| crystal | symmetry | system | method | remark | ²⁹Si a_iso [MHz] | A_dip(²⁹Si) (A∥ = A_iso + 2A_dip) [MHz] |
|---|---|---|---|---|---|---|
| diamond cubic elemental silicon | Fd-3m, cubic | Sn_Si-Co_i pair, charge +1, spin 1, about C2v symmetry, nucleus: Si with 4 Si at 2.35 to 2.39 Å and 1 Co at 2.76 Å, 2.76 Å from the atom with the most spin, mean of 4 alike | PBEsol on HSE06 geometries | the isotropic part lacks core polarization | -6.87 | -1.94 |
| zinc-blende SiGe | F-43m | interstitial Co, an ordered alloy, charge +1, spin 1, about Td symmetry, nucleus: Si with 4 Ge at 2.40 Å, 4.61 Å from the atom with the most spin, mean of 12 alike | HSE06 hybrid DFT | the isotropic part lacks core polarization | -3.77 | -0.50 |
| 3C-carborundum | F-43m, cubic | point defect Ag_Si, 3C polytype, charge 0, spin 3/2, about Td symmetry, nucleus: Si with 4 C at 1.88 to 1.89 Å, 5.34 Å from the atom with the most spin, mean of 12 alike | DD-PBE0 on HSE06 geometries | the isotropic part lacks core polarization | 0.69 | -0.12 |
| c-diindium trioxide | - | Mo_In-Si_In pair, charge +2, spin 1, on the In site with 6 O at a mean 2.19 Å and the In site with 6 O at a mean 2.19 Å, about C1 symmetry, nucleus: Si with 4 O at 1.68 to 1.70 Å, part of the defect, 3.38 Å from the atom with the most spin | DD-PBE0 on HSE06 geometries | the isotropic part lacks core polarization | -2.35 | -0.43 |
| zircon-type ZrSiO4 | - | F_O-N_O pair, charge -1, spin 1/2, about Cs symmetry, nucleus: Si with 4 O at 1.61 to 1.63 Å, 3.67 Å from the atom with the most spin, mean of 2 alike | DD-PBE0 on HSE06 geometries | this charge is never the stable one; the isotropic part lacks core polarization | -0.17 | -0.58 |
| β-Si3N4 | P63/m | C on Si's site next to Ge on Si's site, charge -1, spin 1/2, about C1 symmetry, nucleus: Si with 4 N at 1.73 to 1.77 Å, 2.99 Å from the atom with the most spin | PBEsol on HSE06 geometries | the isotropic part lacks core polarization | -84.6 | -4.12 |
| Si2N2O | Cmc21 | C on N's site next to C on N's site, charge 0, spin 1, about C1 symmetry, nucleus: Si with 1 O at 1.63 Å, 2 N at 1.72 to 1.73 Å and 1 C at 1.80 Å, 3.55 Å from the atom with the most spin | HSE06 hybrid DFT | the isotropic part lacks core polarization | 19.3 | -0.72 |
| monoclinic hafnium(IV) oxide | P21/c, monoclinic | Si_Hf-Ta_Hf pair, charge 0, spin 1/2, about C1 symmetry, nucleus: Si with 3 O at 1.67 to 1.70 Å, part of the defect and with the most spin | HSE06 hybrid DFT | the isotropic part lacks core polarization | -1712 | -59.8 |
| α-quartz silicon(IV) oxide | - | Mg_Si-Mg_Si pair, charge -1, spin 1/2, about C1 symmetry, nucleus: Si with 4 O at 1.56 to 1.64 Å, 3.88 Å from the atom with the most spin | HSE06 hybrid DFT | the isotropic part lacks core polarization | -2.57 | -0.59 |
| zinc blende gallium monoarsenide | - | Si_Ga-H_i pair, charge +1, spin 1/2, about C3v symmetry, nucleus: Si with 1 H at 1.54 Å and 3 As at 2.36 Å, part of the defect, 3.4 Å from the atom with the most spin | DD-PBE0 on HSE06 geometries | this charge is never the stable one; the isotropic part lacks core polarization | -226 | -25.7 |
| theta-aluminum(III) oxide | - | point defect Si_Al, charge 0, spin 1/2, on the Al site with 4 O at a mean 1.77 Å, about C1 symmetry, nucleus: Si with 4 O at 1.69 to 1.75 Å, part of the defect and with the most spin | r2SCAN on HSE06 geometries | this charge is never the stable one; the isotropic part lacks core polarization | -632 | -35.7 |
| w-aluminium nitride | - | Si_Al-V_N pair, charge -1, spin 1/2, about Cs symmetry, nucleus: Si with 3 N at 1.83 to 1.87 Å, part of the defect, 2.78 Å from the atom with the most spin | r2SCAN on HSE06 geometries | the isotropic part lacks core polarization | 2.52 | -3.15 |